According to r²SCAN+rVV10, tetragonal (P42/nmc) Hf0.5Zr0.5O2 with Gd on 6.25% of the cation sites, Ti on 3.12% of the cation sites and compensating vacancies on 1.56% of the O sites (stress-free, one quasi-random Zr15Hf14Gd2TiO63 cell) has an effective coordination number of gadolinium of 7.9, a mean interatomic distance from Gd to its bonded neighbors of 2.344 Å, an effective coordination number of hafnium of 6.9, a mean interatomic distance from Hf to its bonded neighbors of 2.148 Å, an effective coordination number of zirconium of 6.5 and a mean interatomic distance from Zr to its bonded neighbors of 2.147 Å.

According to r²SCAN+rVV10, 6.25 cat.% Gd + 6.25 cat.% Sc co-doped tetragonal HfO2 (P42/nmc) with compensating O vacancies on 3.12% of O sites (stress-free, one quasi-random Hf28Gd2Sc2O62 cell) (remark: the tetragonal cell is distorted, and is tetragonal only on average) has an effective coordination number of gadolinium of 7.3, a mean interatomic distance from Gd to its bonded neighbors of 2.337 Å, an effective coordination number of hafnium of 6.7, a mean interatomic distance from Hf to its bonded neighbors of 2.133 Å, an effective coordination number of scandium of 6.4 and a mean interatomic distance from Sc to its bonded neighbors of 2.153 Å.